First-principles data

[HSE06] K₂HfSe₃ (No. 148): calculated bandgap = 2.8 eV
[HSE06] MgMo₃SeS₃ (No. 1): calculated bandgap = 1.9 eV
[HSE06] Cs₄HgTe₂ (No. 156): calculated bandgap = 2.5 eV
[HSE06] SiB₃N₃H₄ (No. 5): calculated bandgap = 5.8 eV